Simulation summary

DD-PBE0 on HSE06 geometries predicts that Fe incorporated on the La sublattice (Fe(La)) in hexagonal La2O3 (charge 0, spin 5/2, about C3v symmetry, nucleus: Fe with 4 O at 1.90 to 1.93 Å, part of the defect and with the most spin) (remark: transition-metal guests' couplings missed their lab check; the orbital term is left out, and may be large) has a ⁵⁷Fe isotropic HFC constant of -15.8 MHz and an anisotropic ⁵⁷Fe hyperfine coupling constant b (A∥ = a + 2b) of -0.01 MHz.